First-principles data

According to PBEsol on HSE06 geometries, the F(O)–N(O) center in bixbyite yttrium oxide (charge -1, spin 1/2, about C1 symmetry, nucleus: Y with 5 O at 2.22 to 2.35 Å and 1 F at 2.43 Å, 4.02 Å from the atom with the most spin) (remark: hardly checked against measurements for such a metal; this charge is never the stable one; the orbital term is left out, and may be large; the isotropic part lacks core polarization) has an isotropic ⁸⁹Y hyperfine coupling a of -33.6 MHz and an axial ⁸⁹Y hyperfine coupling b (A∥ = a + 2b) of -3.01 MHz.